Simulation summary

When ordered Si0.75Ge0.25C [P-43m] is calculated with GFN1-xTB (tight binding), the enthalpy of mixing ΔH_mix from the F-43m end members SiC and GeC is -58.33 meV atom⁻¹.